DFT results

| Crystal | Case | Theory | Remark | Result |
|---|---|---|---|---|
| hydroxylated monoclinic HfO2(-111), with 2.3 terminal OH and 2.3 bridging OH per nm² | Si atom (in H3OSi; bonded to 2 H and O, and to 2 O of the surface) of the adsorbed product of the step O-SiH2(NHtBu)* + H2O → O-SiH2(OH)* + tBuNH2 (earlier: SiH2(NHtBu)2 binds at O-H and loses NHtBu as tBuNH2), coverage 0.76 per nm² | r2SCAN ΔSCF on r2SCAN+rVV10 geometries | not checked against measurements; the product may have lower forms | core-level Si 2p3/2 binding-energy shift (relative to Si bonded to 2 H and 2 N in gaseous SiH2(NHtBu)2) 0.45 eV; initial-state part of the Si 2p3/2 shift (relative to Si bonded to 2 H and 2 N in gaseous SiH2(NHtBu)2) 1.56 eV; final-state (screening) part of the Si 2p3/2 shift (relative to Si bonded to 2 H and 2 N in gaseous SiH2(NHtBu)2) -1.11 eV |
| surface-hydroxylated m-ZrO2(-111) (4.5 OH_br/nm²) | Si atom (bonded to O and 3 C) of intact adsorbed SiMe3(OEt), surface concentration Γ = 0.75 nm⁻² | HSE06 ΔSCF on r2SCAN+rVV10 geometries | not checked against measurements; a bond of the surface opens | core-level Si 2p3/2 binding-energy shift (relative to Si bonded to O and 3 C in gaseous SiMe3(OEt)) 0.24 eV |
| bare (111)-oriented platinum surface | Si atom (bonded to N and 3 C) of intact adsorbed SiMe3(NMe2), surface concentration Γ = 0.94 nm⁻² | PBEsol ΔSCF on r2SCAN+rVV10 geometries | not checked against measurements | core-level Si 2p3/2 binding-energy shift (relative to Si bonded to N and 3 C in gaseous SiMe3(NMe2), after adding the adsorbate-free surface's work function) 0.49 eV |
| Ru(0001), with a quarter layer of O in hcp hollows (2×2) | Si atom (in C8H20N2Si; bonded to 2 N, and to O and Ru of the surface) of reacted SiH2(NHtBu)2 (split into C8H20N2Si (on O and Ru) and 2 × H (on Ru)), coverage 0.57 per nm² | r2SCAN ΔSCF on r2SCAN+rVV10 geometries | not checked against measurements; other products may be lower | core-level Si 2p3/2 binding-energy shift (relative to Si bonded to 2 H and 2 N in gaseous SiH2(NHtBu)2, after adding the adsorbate-free surface's work function) -0.52 eV; initial-state part of the Si 2p3/2 shift (relative to Si bonded to 2 H and 2 N in gaseous SiH2(NHtBu)2, after adding the adsorbate-free surface's work function) 1.97 eV; final-state (screening) part of the Si 2p3/2 shift (relative to Si bonded to 2 H and 2 N in gaseous SiH2(NHtBu)2, after adding the adsorbate-free surface's work function) -2.49 eV |